Simulation summary

Formula  Symmetry  Case  Method  Remark  Principal ¹¹⁵In hyperfine value (smallest in size) [MHz]  Principal ¹¹⁵In hyperfine value (middle in size) [MHz]  Principal ¹¹⁵In hyperfine value (largest in size) [MHz]
bixbyite In2O3  Ia-3, no. 206  defect pair of the F interstitial and a Zr dopant on an In site, charge +1, spin 1/2, on the In site with 6 O at a mean 2.19 Å, about C1 symmetry, nucleus: In with 6 O at 2.11 to 2.24 Å, 4.62 Å from the atom with the most spin  HSE06  a lower, rearranged state exists; the isotropic part lacks core polarization  -24.4  -28.1  -28.4